r2SCAN+rVV10 run on GdBr2F [P63/mmc] finished: energy difference from the first conduction band to the next with the same spin = 0.00 eV, absolute energy difference between the majority- and minority-spin conduction band edges = 0.68 eV, hole effective mass mp* = 1.1 m_0, hole density-of-states effective mass = 1.2 m_0, valence-band effective DOS at room temperature = 3.5e+19 cm⁻³, separation of the two highest valence bands in the VBM spin channel = 0.12 eV
r2SCAN meta-GGA run on SrGd₂F₈ [C2/m] finished: energy difference from the first conduction band to the next with the same spin = 0.00 eV, hole effective mass mp* = 5.9 m_0, hole density-of-states effective mass = 6.6 m_0, valence-band effective DOS at room temperature = 4.3e+20 cm⁻³, separation of the two highest valence bands in the VBM spin channel = 0.09 eV